First-principles data

We ran r²SCAN on Al$_{4}$InP$_{5}$(510) surface [Cmc2$_{1}$] and found that its surface formation energy is 0.9 J m-2. We ran r²SCAN on the (001) surface of ZnSnN2 [P-4m2] (remark: may be polar) and found that its surface formation energy is 1.4 J m-2. We ran r²SCAN on BeRhMg$_{2}$B$_{5}$(101) surface [Pbam] and found that its surface formation energy is 1.8 J m-2. We ran r²SCAN on the (031) surface of Tb3Pd3Ga8 [Imm2] and found that its surface formation energy is 1.2 J m-2. When the (001) surface of Hf5Pb2H4 [I4/mmm] is calculated with r²SCAN, the surface formation energy is 0.1 J m-2. When Ta$_{2}$Zn$_{2}$Ca$_{3}$SiO$_{12}$(211) surface [I4$_{1}$/acd] is calculated with r²SCAN, the surface formation energy is 1.5 J m-2. When YLaN$_{2}$(001) surface [Pna2$_{1}$] is calculated with r²SCAN (remark: may be polar), the surface formation energy is 1.0 J m-2. When the (11-1) surface of Hf2Zr4SiBr12 [P-1] is calculated with r²SCAN+rVV10 (remark: perhaps lowered by a distortion), the surface formation energy is 0.3 J m-2. When RhZrAs(210) surface [Pnma] is calculated with r²SCAN, the surface formation energy is 1.4 J m-2. When Rh$_{2}$NiV$_{5}$(111) surface [P$\bar{4}$m2] is calculated with r²SCAN, the surface formation energy is 2.7 J m-2. We ran r²SCAN+rVV10 on the (20-1) surface of Sb7Te [C2/m] and found that its surface formation energy is 0.4 J m-2. When Cu$_{3}$POSe$_{3}$(11$\bar{1}$) surface [Cm] is calculated with r²SCAN, the surface formation energy is 0.3 J m-2. When Re$_{3}$W$_{4}$Ta$_{3}$Li$_{4}$N$_{16}$(100) surface [Amm2] is calculated with PBEsol (remark: may be polar), the surface formation energy is 2.2 J m-2. When AlWTi$_{2}$(111) surface [Fm$\bar{3}$m] is calculated with r²SCAN, the surface formation energy is 2.5 J m-2. We ran r²SCAN on Cu$_{4}$S$_{3}$(11$\bar{2}$0) surface [P6$_{3}$/m] and found that its surface formation energy is 0.4 J m-2. When Al$_{7}$Rh$_{5}$Sc(010) surface [Imm2] is calculated with PBEsol, the surface formation energy is 1.7 J m-2. When Tc$_{2}$Mo$_{2}$Ti$_{3}$(11$\bar{2}$3) surface [R$\bar{3}$m] is calculated with r²SCAN, the surface formation energy is 3.0 J m-2. We ran r²SCAN on AgCa$_{3}$O(210) surface [Pm$\bar{3}$m] and found that its surface formation energy is 0.8 J m-2. When V$_{4}$Ag$_{2}$CaO$_{12}$(111) surface [P4/nbm] is calculated with r²SCAN, the surface formation energy is 0.5 J m-2. We ran r²SCAN on In$_{3}$Cu$_{3}$Pd$_{4}$Ni$_{2}$(101) surface [I4/mmm] (treated as non-magnetic) and found that its surface formation energy is 1.5 J m-2. We ran r²SCAN on the (0001) surface of Zr4Mn3Fe3CoRu [P3m1] and found that its surface formation energy is 2.2 J m-2. When Cd$_{5}$Te$_{4}$Se(10$\bar{1}$0) surface [P3m1] is calculated with r²SCAN+rVV10, the surface formation energy is 0.3 J m-2. We ran r²SCAN+U+rVV10 on a (0001)-oriented surface of Cr$_{18}$Si$_{5}$O$_{33}$(CH$_{3}$)$_{5}$(BO$_{3}$) [P3] and found that its surface formation energy is 0.1 J m-2. When the (100) surface of Bi3B4Br5 [P1] is calculated with r²SCAN+rVV10 (remark: perhaps lowered by a distortion), the surface formation energy is 0.4 J m-2.